{"formula": "rock-salt SnTe", "sg": "No. 225", "xc": "SCAN", "longitudinal speed of sound in a polycrystal [km/s]": 3.564, "transverse speed of sound in a polycrystal [km/s]": 2.112, "elastic Debye temperature [K]": 219.7, "measured": "longitudinal speed of sound = 3005 m/s, transverse speed of sound = 1750 m/s (ultrasonic pulse echo), Debye temperature = 130 K (calorimetric, specific heat)"}
{"formula": "ordered AlAs0.75Sb0.25", "sg": "No. 8", "xc": "DFT (PBEsol)", "longitudinal speed of sound in a polycrystal [km/s]": 5.444, "transverse speed of sound in a polycrystal [km/s]": 3.055, "elastic Debye temperature [K]": 348.9}
{"formula": "AgCl6InK2", "sg": "No. 225", "xc": "PET-OMAD-S (machine-learned potential)", "longitudinal speed of sound in a polycrystal [km/s]": 3.759, "transverse speed of sound in a polycrystal [km/s]": 1.743, "elastic Debye temperature [K]": 194.7}
{"formula": "β-HgS", "sg": "No. 216", "xc": "BLYP", "longitudinal speed of sound in a polycrystal [km/s]": 3.026, "transverse speed of sound in a polycrystal [km/s]": 1.493, "elastic Debye temperature [K]": 162.3, "measured": "HgS (cinnabar, P3121): longitudinal speed of sound = 2.4 km/s, transverse speed of sound = 1.27 km/s; HgS (phase not stated): Debye temperature = 152 K (calorimetric, extrapolated to 0 K)"}
{"formula": "AgF6GaK2", "sg": "No. 225", "case": "lattice fixed to that of K2AgInF6", "xc": "PET-OMat-S+D3(BJ) (machine-learned potential)", "longitudinal speed of sound in a polycrystal [km/s]": 3.106, "transverse speed of sound in a polycrystal [km/s]": 1.245, "elastic Debye temperature [K]": 160.8}
{"formula": "FeRu2V", "sg": "No. 225", "xc": "PET-OMat-S (machine-learned potential)", "longitudinal speed of sound in a polycrystal [km/s]": 5.932, "transverse speed of sound in a polycrystal [km/s]": 3.180, "elastic Debye temperature [K]": 444.8}
{"formula": "L12 Mg3In", "sg": "Pm-3m", "xc": "PET-OMat-S (machine-learned potential)", "longitudinal speed of sound in a polycrystal [km/s]": 4.044, "transverse speed of sound in a polycrystal [km/s]": 2.123, "elastic Debye temperature [K]": 250.1}
{"formula": "B6Ce", "sg": "No. 221", "xc": "MACE-MPA-0 (machine-learned potential)", "longitudinal speed of sound in a polycrystal [km/s]": 7.805, "transverse speed of sound in a polycrystal [km/s]": 4.141, "elastic Debye temperature [K]": 639.9, "measured": "Debye temperature = 390 K"}
{"formula": "CoSiV", "sg": "No. 216", "xc": "MACE-MPA-0 (machine-learned potential)", "longitudinal speed of sound in a polycrystal [km/s]": 7.208, "transverse speed of sound in a polycrystal [km/s]": 3.618, "elastic Debye temperature [K]": 505.5}
{"formula": "rock-salt InN", "xc": "optB88-vdW", "longitudinal speed of sound in a polycrystal [km/s]": 5.935, "transverse speed of sound in a polycrystal [km/s]": 3.446, "elastic Debye temperature [K]": 481.2, "measured": "InN (P63mc): Debye temperature = 660 K (298 K)"}
{"formula": "W", "sg": "Im-3m", "xc": "SevenNet-l3i5 (machine-learned potential)", "longitudinal speed of sound in a polycrystal [km/s]": 4.846, "transverse speed of sound in a polycrystal [km/s]": 2.192, "elastic Debye temperature [K]": 290.8, "measured": "longitudinal speed of sound = 5410 m/s (polycrystal, drawn), transverse speed of sound = 2.88 km/s, Debye temperature = 310 K (bcc, mean value)"}
{"formula": "SSnTe", "sg": "No. 216", "case": "lattice fixed to that of MoSTe", "xc": "CHGNet 0.3.0 (machine-learned potential)", "longitudinal speed of sound in a polycrystal [km/s]": 4.554, "transverse speed of sound in a polycrystal [km/s]": 0.790, "elastic Debye temperature [K]": 95.38}